Crystal; Symmetry; System; Functional; Remark; Result
HfTiVN3; P3m1; biaxial ε_∥ = -0.8%, (10-10) plane; WC; -; average DOS within approximately ±0.2 eV of the Fermi level 0.492 states/eV per atom
WReS4; -; sheet; DFT-PBE; -; average DOS within approximately ±0.2 eV of the Fermi level 0.540 states/eV per atom
HfCu2Al; P4mm; -; DFT (LDA); -; "average DOS within approximately ±0.2 eV of the Fermi level 0.522 states/eV per atom; ⟨v_F⟩ 4.567 10⁵ m/s"
CoPtPd2Si4; Pm; [010] axis strained uniaxially by +3%; DFT-PBEsol; -; "average DOS within approximately ±0.2 eV of the Fermi level 0.258 states/eV per atom; elastic strain energy 3.224 meV atom⁻¹; uniaxial stress (+ tensile, − compressive) 2.910 GPa"
CaCuO2; P4/mmm; +1.2% biaxial strain in the (001) plane; DFT-PBE; -; "average DOS within approximately ±0.2 eV of the Fermi level 0.201 states/eV per atom; ⟨v_F⟩ 6.048 10⁵ m/s; elastic strain energy 4.542 meV atom⁻¹; average in-plane stress (tensile positive) 4.912 GPa"
TiNiAl2; Pmc2_1; -; DFT-PBE; -; average DOS within approximately ±0.2 eV of the Fermi level 0.797 states/eV per atom
CuAsS2; P-4m2; -; DFT-PBEsol; -; "average DOS within approximately ±0.2 eV of the Fermi level 0.266 states/eV per atom; ⟨v_F⟩ 6.059 10⁵ m/s"
RuCu4; R-3m; on the lattice of NiCu4; AM05; -; average DOS within approximately ±0.2 eV of the Fermi level 0.631 states/eV per atom
TaNb2CN2; Immm; [010] axis strained uniaxially by +1.5%; DFT-PBE; -; average DOS within approximately ±0.2 eV of the Fermi level 0.436 states/eV per atom
CoCu2Al3; P4/mmm; -; DFT-PBE; -; "average DOS within approximately ±0.2 eV of the Fermi level 0.316 states/eV per atom; spin polarization near E_F -14.92 %; max. atomic spin moment m_s 0.519 μB"
ordered Zr0.5Ti0.5GeSi; F222; +1.5% biaxial strain in (001), no Poisson relaxation; DFT-PBEsol; -; "average DOS within approximately ±0.2 eV of the Fermi level 0.363 states/eV per atom; elastic strain energy 6.674 meV atom⁻¹; average in-plane stress (tensile positive) 4.234 GPa"
CuZrN2; R-3m; -; DFT-PBE; -; "average DOS within approximately ±0.2 eV of the Fermi level 0.788 states/eV per atom; ⟨v_F⟩ 2.780 10⁵ m/s; spin polarization near E_F -38.89 %; max. atomic spin moment m_s 0.305 μB"
orthorhombic NiSi; Pnma; biaxial ε_∥ = -1%, (100) plane; DFT (LDA); -; "average DOS within approximately ±0.2 eV of the Fermi level 0.252 states/eV per atom; elastic strain energy 2.451 meV atom⁻¹; average in-plane stress (tensile positive) -3.519 GPa"
SrLuAl4Ge4; P2/m; +2.4% biaxial strain in the (001) plane, other dimensions held; DFT-PBEsol; -; average DOS within approximately ±0.2 eV of the Fermi level 0.241 states/eV per atom
Ge2InGaTe5; P3m1; -; DFT (LDA); -; average DOS within approximately ±0.2 eV of the Fermi level 0.336 states/eV per atom
ScMnCo; Imma; under +3.38% shear between [010] and [001]; DFT-PBEsol; not the ground state; "average DOS within approximately ±0.2 eV of the Fermi level 0.938 states/eV per atom; spin polarization near E_F 7.30 %; max. atomic spin moment m_s 0.865 μB; elastic strain energy 4.220 meV atom⁻¹; shearing stress (τ) 3.025 GPa"